Calculated properties

r2SCAN with HSE06 band edges run on Rh3Se8 on 6H-SiC(0001) (remark: this method failed its lab check) finished: E_c − E_F at the interface = 0.42 eV, E_F − E_v at the interface = 2.49 eV
r2SCAN + SOC run on RbFeRu2O8 (space group C2/m) finished: magnetic anisotropy constant K = 0.36 MJ/m³, magnetocrystalline anisotropy (MCA) = 0.15 meV per magnetic atom
r²SCAN run on Pt₂Ge (space group I4/mmm) finished: position of the lowest plasmon resonance = 18.25 eV
r²SCAN run on Mg4RhIrGe2 (space group P-6m2) finished: iridium electric field gradient (V_zz) = -4.33 ×10²¹ V/m², electric field gradient asymmetry η at the iridium nucleus = 0.00, Ir NQCC (absolute value) = 85.4 MHz, position of the highest-frequency peak in the iridium NQR spectrum = 42.7 MHz
r2SCAN + SOC run on Ti3WCo2 (space group P4/mmm) finished: W orbital magnetic moment (spin quantization axis along [110]) = -0.015 μ_B, Co orbital magnetic moment (spin quantization axis along [110]) = 0.051 μ_B
r²SCAN run on GaMnSe₃ (space group C2/m) finished: Neel temperature = 70 K, MFA critical temperature T_c = 231 K, Curie-Weiss temperature θ_CW = -248 K, magnon bandwidth W = 31 meV, maximum spin wave speed c_max = 10 km s⁻¹
r2SCAN with HSE06 band edges run on NbO(AsO4) (space group P4/n), Mo on As's site, in the growth that favours it most (remark: further charges may be stable) finished: defect formation enthalpy with the Fermi energy at midgap = -0.28 eV
r²SCAN run on AuTiHf₂C (space group P4/mmm), Mössbauer signal from 197Au nuclei finished: Au Mössbauer ΔE_Q = -0.50 mm/s, gold electric field gradient (V_zz) = -4.69 ×10²¹ V/m², electric field gradient asymmetry η at the gold nucleus = 0.00
r²SCAN run on GaIrTi₂ (space group Cmmm), Mössbauer signal from 193Ir nuclei finished: Ir Mössbauer ΔE_Q = 1.50 mm/s, iridium electric field gradient (V_zz) = 8.59 ×10²¹ V/m², electric field gradient asymmetry η at the iridium nucleus = 0.93
r2SCAN + SOC run on CsLaCdTe3 (space group Cmcm) finished: intrinsic Seebeck coefficient at 900 K = -147 μV/K
r2SCAN + SOC run on Fe2Ni7Zn2 (space group P-1) finished: magnetic anisotropy constant K = 0.24 MJ/m³, magnetocrystalline anisotropy (MCA) = 0.021 meV per magnetic atom, magnetocrystalline anisotropy field μ₀H_A = 0.67 T, magnetic hardness parameter = 0.61, upper bound on (BH)_max = 165 kJ/m³
r2SCAN + SOC run on Bi₂MgCaBa (space group Cmc2₁), p-type conduction (remark: The undoped crystal's own electrons and holes change the coefficient by 10 μV/K or more up to 10¹⁸ per cm³ at 300 K, up to 10¹⁹ at 600 K and up to 10²⁰ at 900 K, and the second set's often at heavier doping and lower temperature too. Those values, of which some even have their sign reversed, hang on the gap, and on giving electrons and holes the same relaxation time. r2SCAN usually makes a gap too narrow. HSE06 gives these bands a gap of 0.11 eV) finished: Seebeck coefficient at 900 K and a carrier concentration of 1e+18 cm⁻³ = -6 μV/K
r2SCAN+rVV10 run on Os₂OF₈ (space group C2/m), Mössbauer signal from 189Os nuclei finished: e²qQ for Os = -19.78 mm/s, osmium electric field gradient (V_zz) = -27.8 ×10²¹ V/m², electric field gradient asymmetry η at the osmium nucleus = 0.49
r²SCAN run on CrRu4Ga3 (space group I4/mmm) finished: Curie-Weiss temperature θ_CW = 78 K
HSE run on C₈H₁₀FeO₄ (space group P1̄) finished: calculated E_g = 3.02 eV
r²SCAN run on LaMg2AuIn (space group I4mm) finished: gold electric field gradient (V_zz) = -5.84 ×10²¹ V/m², electric field gradient asymmetry η at the gold nucleus = 0.00, Au NQCC (absolute value) = 77.2 MHz, position of the highest-frequency peak in the gold NQR spectrum = 38.6 MHz
r2SCAN with HSE06 band edges run on TiSi₂/InGaAs₂(110) stack (remark: this method failed a lab check: a barrier's change between two contacts on one III–V crystal; this method failed a lab check: a barrier's change between two nitrides or other such compounds on Si or Ge) finished: E_c − E_F at the interface = -0.14 eV, E_F − E_v at the interface = 0.66 eV
r2SCAN + SOC run on Bi₂Ca₂Se₅ (space group P3̄m1), p-type conduction (remark: The undoped crystal's own electrons and holes change the coefficient by 10 μV/K or more up to 10¹⁸ per cm³ at 600 K and up to 10¹⁹ at 900 K, and the second set's often at heavier doping and lower temperature too. Those values, of which some even have their sign reversed, hang on the gap, and on giving electrons and holes the same relaxation time. r2SCAN usually makes a gap too narrow. HSE06 gives these bands a gap of 0.72 eV) finished: peak τ-scaled power factor σS²/τ at 900 K = 9.3 ×10¹⁰ W/(m K² s)
r²SCAN run on IrBaO₃ (space group P6₃/mmc) finished: Ir NQCC (absolute value) = 509 MHz, position of the highest-frequency peak in the iridium NQR spectrum = 254 MHz
r2SCAN shifted to the HSE06 gap run on TcMnMg₂N₄ (space group P2) finished: calculated absorption onset relative to the band gap = 0.45 eV, photon energy at which the direct absorption coefficient reaches 10 μm⁻¹ = 1.57 eV, linear absorption coefficient (direct transitions, 589 nm) = 47 per μm, ideal solar cell efficiency for a 0.5 μm thick absorber with direct absorption only = 19.7 %
r2SCAN with HSE06 band edges run on TeO3 (space group R-3c), Nb on Te's site, in equilibrium with the phases into which the crystal would decompose finished: E_f(q = 0, E_F = E_VBM) = 1.83 eV, E_f(q = -1, E_F = E_VBM) = 3.04 eV
r2SCAN with HSE06 band edges run on Ba₂NH (space group R3̄m), O substituting for N (ON), optimal growth conditions for forming the defect (remark: further charges may be stable) finished: E_f(q = +1, E_F = E_VBM) = -1.62 eV, E_f(q = 0, E_F = E_VBM) = 0.35 eV
r2SCAN+rVV10 run on NbAs(001) (I4₁md) on a Cu(100) (Fm3̄m) substrate (remark: the work of separation and contact potential missed their lab checks) finished: work of separation = 2.68 J/m2, shortest nearest-neighbour distance across the interface = 2.46 angstrom, contact potential = -0.07 eV
HSE run on Zr2WO4(PO4)2 (space group Pbcn), W vacancy finished: (2+/+) defect level above the top of the valence band = 1.75 eV, (2+/+) defect level below the bottom of the conduction band = 3.52 eV
r²SCAN run on Rb₄CmF₁₀ (space group P1̄) finished: effective electron mass along a direction 2° from [010] = 14 m_0
r2SCAN+rVV10 run on PuAu₂Tl₂Se₄ (space group C2/m), Mössbauer signal from 197Au nuclei finished: Au Mössbauer ΔE_Q = 0.76 mm/s, gold electric field gradient (V_zz) = 6.65 ×10²¹ V/m², electric field gradient asymmetry η at the gold nucleus = 0.68
r2SCAN+U run on CuNiP2O7 (space group C2) finished: 50 K vibrational entropy = 13 J/(mol K)
r²SCAN run on In₃PtLa₆ (space group Pnnm) finished: platinum electric field gradient (V_zz) = 42.7 ×10²¹ V/m², electric field gradient asymmetry η at the platinum nucleus = 0.39
r²SCAN run on AlAu₂Nb₂ (space group Cmmm), Mössbauer signal from 197Au nuclei finished: Au Mössbauer ΔE_Q = 2.51 mm/s, gold electric field gradient (V_zz) = 22.6 ×10²¹ V/m², electric field gradient asymmetry η at the gold nucleus = 0.55
r2SCAN + SOC run on Pt₃Ni₄ (space group R3) finished: m_L(Pt) with spins along the c direction = 0.096 μ_B
r²SCAN run on InSr₄Ba (space group P4/mmm) finished: In NQCC (absolute value) = 116 MHz, position of the highest-frequency peak in the indium NQR spectrum = 19.3 MHz
r²SCAN run on AuMg₃ (space group P3̄c1), Mössbauer signal from 197Au nuclei finished: Au Mössbauer ΔE_Q = -0.76 mm/s, gold electric field gradient (V_zz) = -6.90 ×10²¹ V/m², electric field gradient asymmetry η at the gold nucleus = 0.50